Calculated properties

Within r2SCAN fit to orders, Monte Carlo, Cd3Co4LiMn8S16 [P-4m2] (transition: Curie) is found to have a Curie temperature from exchange parameters fitted to energies of magnetic configurations of 328 K.
CrV3O8 (chromium vanadium oxide) [P-1] was studied in r2SCAN+U fit to orders, Monte Carlo, where its Curie temperature from exchange parameters fitted to energies of magnetic configurations equals 127 K.
Within r2SCAN+U fit to orders, Monte Carlo, Cs3Fe3Os4O16 (cesium iron osmium oxide) [P-43m] (transition: Curie) is found to have a Curie temperature from exchange parameters fitted to energies of magnetic configurations of 663 K.
Within r2SCAN+U fit to orders, Monte Carlo, V7WO16 [Cm] is found to have a Curie temperature from exchange parameters fitted to energies of magnetic configurations of 147 K.
CuCr4VS8 [F-43m] (transition: Curie) was studied in r2SCAN fit to orders, Monte Carlo, where its Curie temperature from exchange parameters fitted to energies of magnetic configurations equals 261 K.
Within r2SCAN+rVV10 fit to orders, Monte Carlo, CuMnVSe4 (copper manganese vanadium selenide) [Imma] (transition: Curie) is found to have a Curie temperature from exchange parameters fitted to energies of magnetic configurations of 548 K.
Within r2SCAN fit to orders, Monte Carlo, As6Ba3Cu2MgMn6Te2 [Imm2] (transition: Curie) is found to have a Curie temperature from exchange parameters fitted to energies of magnetic configurations of 314 K.